Simulation summary

1. orthorhombic silicon disulfide (space group Ibam): DFT (LDA) calculated Eg 2.33 eV